Task: estimate the PBEsol result for tetragonal La5TlSe4 (lanthanum thallium selenide) in I4/m.
Answer: calculated band gap 0.00 eV

Task: estimate the HSE06 result for tetragonal intermetallic TiPtAuCu in I-4m2.
Answer: calculated band gap 0.00 eV